DFT results

1. Pd2Si (palladium silicide) [P-62m, hexagonal], tantalum in an interstitial position: r2SCAN meta-GGA Bader charge of Ta 1.32 e, magnetic moment of Ta 0 μB, relaxation volume 21.0 Å³, shortest Ta-Pd distance 2.51 Å, shortest Ta-Si distance 2.58 Å
2. Ru1 Ti1 [Pm-3m, cubic], tantalum atom occupying a ruthenium lattice site: r2SCAN meta-GGA Bader charge of Ta -0.44 e, magnetic moment of Ta 0 μB, relaxation volume 4.6 Å³, shortest Ta-Ti distance 2.67 Å, shortest Ta-Ru distance 3.10 Å
3. an extra Ta atom in amorphous ZrB2, relaxed from the largest voids, mean over sites: r2SCAN meta-GGA (remark: a learned potential made the glass) Bader charge of Ta (at rest) 0.72 e, Bader volume of Ta (at rest) 15.9 Å³, magnetic moment of Ta (at rest) 0 μB, distance from Ta to its nearest atom (at rest) 2.22 Å
4. an extra Ta atom in hydrogenated amorphous silicon carbonitride (SiCN:H) with 39% H, charge +3, mean over cells' lowest sites: r2SCAN meta-GGA (remark: the glass is a bond-switching model; an electronic state is unsure) Bader charge of Ta 2.27 e, net spin moment 0.5 μB
5. N3 Nb4 [I4/mmm, tetragonal], tantalum diffusing by the vacancy mechanism, substitutional on the Nb site, paired with V_Nb: r2SCAN meta-GGA Bader charge of Ta (in the lowest state) 1.37 e, magnetic moment of Ta (in the lowest state) 0 μB, relaxation volume (in the lowest state) -3.9 Å³, shortest Ta-N distance (in the lowest state) 2.10 Å
6. bare Ta(110), surface Ta atom (bonded to 14 Ta, and to N of the adsorbate; 2.2 Å below the adsorbate-free surface's top heavy atom) beside adsorbed atomic N, coverage 0.81 per nm²: r2SCAN on r2SCAN+rVV10 geometries Bader charge of Ta (ground state) 0.32 e, Bader charge of Ta (with the core hole, counting its charge) -0.56 e
7. bare cubic TaN(100), distorted, surface Ta atom (bonded to 5 N, and to I of the adsorbate; 0.5 Å below the adsorbate-free surface's top heavy atom; one of 4 alike) beside intact adsorbed HfI4, coverage 0.65 per nm²: r2SCAN on r2SCAN+rVV10 geometries (remark: the thin slab distorts; the surface is metastable, as it has a lower form) Bader charge of Ta (ground state) 1.69 e, Bader charge of Ta (with the core hole, counting its charge) 1.19 e, range of the initial-state Ta 4f7/2 shifts over the like atoms (highest less lowest) 0.12 eV
8. molybdenite (molybdenum disulphide) [P6_3/mmc, hexagonal], tantalum atom occupying a molybdenum lattice site next to a fluorine atom occupying a sulfur lattice site, 2H polytype, at the measured lattice, charge 0, atom: Ta with 1 F at 2.19 Å and 5 S at 2.41 to 2.43 Å, part of the defect: r2SCAN meta-GGA Bader charge of Ta (ground state) 1.82 e
9. TaN(001)/amorphous HfO2/TaN(001) with an excess of 4.8 O atoms nm⁻², Ta atom (bonded to 1 H at 1.75 Å and 5 N at 2.13 to 2.34 Å; bonded to the added H; 4.5 Å into the electrode from the electrode's other outer plane) at interstitial H (3.2 Å into the electrode from the electrode's outer plane) in a stack: r2SCAN meta-GGA (remark: one small model of the interface; the stack has a lower, rebuilt form) Bader charge of Ta (ground state) 1.62 e